Calculations on a sheet of WSeTe [R3m] (1 layer) with PBE0@PBE (remark: doubtful) yield an electron affinity χ of 3.27 eV.
Calculations on the (110) surface plane of MnNiAlSi [F4̄3m] (8.0 Å thick film) with MACE-MPA-0 (machine-learned potential) yield a surface energy γ of 1.27 J/m².
Calculations on neutral V_S in NiS [P4₂/mmc] (S-rich environment, 32 atoms per supercell) with PBEsol yield a defect formation enthalpy ΔHf of 2.69 eV.
With rev-vdW-DF2, we obtain for a sheet of 1T-TaS2 [P-3m1] (2 layers) a cleavage energy of 0.43 J/m².